First-principles data

K3NpPu3Se8 (R-3m) by r²SCAN+rVV10 → saturation magnetization 0.44 T
AmZnSbO (P4/nmm) by DFT-r2SCAN → saturation magnetization 0.86 T, degree of spin polarisation at the Fermi energy 76 %
Na2NpGeO6 (P4_2/m, tetragonal) by DFT-r2SCAN → saturation magnetization 0.084 T
Fe5Pt (Cmmm, orthorhombic) by DFT-r2SCAN → saturation magnetization 2.27 T, degree of spin polarisation at the Fermi energy -42 %
Y5Rh2O12 (C2/m, monoclinic) by DFT-r2SCAN → saturation magnetization 0.14 T, degree of spin polarisation at the Fermi energy -100 %
FeNiCu2 (P4mm) by DFT-r2SCAN → saturation magnetization 0.90 T, degree of spin polarisation at the Fermi energy -47 %
Mn6TiO12 (P-1) by r²SCAN+U → saturation magnetization 1.34 T
Ba6PdCu (P-31c) by DFT-r2SCAN → saturation magnetization 0.011 T, degree of spin polarisation at the Fermi energy -4 %
Co4MnS8 (C2/m, monoclinic) by DFT-r2SCAN → saturation magnetization 0.19 T, degree of spin polarisation at the Fermi energy 26 %
CoPd5 (P-62m) by DFT-r2SCAN → saturation magnetization 0.53 T, degree of spin polarisation at the Fermi energy -73 %
CoVI6 (C2/m) by r²SCAN+U+rVV10 → saturation magnetization 0.17 T, degree of spin polarisation at the Fermi energy 64 %
YCu2PuO2S2 (P4mm, tetragonal) by DFT-r2SCAN → saturation magnetization 0.47 T
Tl2HgNpBr8 (P2/m) by r²SCAN+U → saturation magnetization 0.075 T
6H-perovskite Ba3EuRu2O9 by DFT-r2SCAN → saturation magnetization 0.13 T, degree of spin polarisation at the Fermi energy -2 %
K2RhCl2F4 (I4/mmm, tetragonal) by DFT-r2SCAN → saturation magnetization 0.067 T
PbNpBr6 (R-3, rhombohedral) by r²SCAN+rVV10 → saturation magnetization 0.13 T